DFT results

PtNi2Ga (I-4m2) / PBEsol+DMFT / largest long-lived d-shell local moment in the paramagnetic state: 0.306 μ_B / maximum short-time (τ = 0) d-shell moment: 1.028 μ_B / quasiparticle mass enhancement factor m*/mb: 1.809
Sn6GeSi3 (R3m, no. 160) / hybrid DFT (HSE06) / volume per atom: 29.0 Å^3/atom
zirconium tantalum titanium boride ZrTa2TiB4 (Pmm2, no. 25) / PET-MAD-S 1.6 (machine-learned potential) (remark: without LO-TO splitting) / highest Γ-point phonon frequency: 712 cm-1
Y3CuIn2Al3 intermetallic (P-62m, no. 189) / DFT (PBEsol) (remark: without LO-TO splitting) / highest Γ-point phonon frequency: 297 cm-1
Ca2SiSe2S2 (Cc) / r2SCAN+D3(BJ) / direction-averaged optical dielectric constant: 4.994 / long-wavelength index of refraction (isotropic average): 2.235
scandium aluminum oxide ScAlO3 (P21/m, no. 11) / DFT-LDA / calculated band gap: 4.91 eV
copper titanium selenide Cu2TiSe3 (C2/m, no. 12), lattice fixed to that of Cu2HfSe3 / hybrid DFT (HSE06) / calculated band gap: 1.04 eV
AlB3P2Sb2 (Cmm2), at 12 GPa / DFT-LDA / volume per atom: 14.9 Å^3/atom
YInO3 (R3c) / HSE06+BSE / n at 589 nm including e–h interaction: 2.098
HIrS2 (R3m, no. 160) / DFT-LDA (remark: doubtful: it includes the strain energy of another functional's geometry) / formation energy per atom: -0.44 eV/atom
hafnium zirconium nickel boride HfZrNi4B4 (Cmmm, no. 65), sheared by +3.6% between the [001] and [010] axes / hybrid DFT (HSE06) / N(E) within ~0.2 eV of EF: 0.338 states/eV per atom / strain energy: 7.281 meV atom⁻¹ / shear stress: 6.295 GPa
antiperovskite Mn4N, under an applied pressure of 12 GPa / DFT (PBEsol) / lowest zone-center optical phonon frequency (negative if imaginary): 127.3 cm-1